Simulation summary

Crystal	Symmetry	Functional	Remark	Energy of mixing ΔE_mix (reference states: SnGe3STe3 and SnGe3SSe3, both in space group Pm) [meV per atom]
SnGe3STeSe2	Pm	GGA-PBEsol	doubtful: the cell and its end members may not have kept one structure	-6.201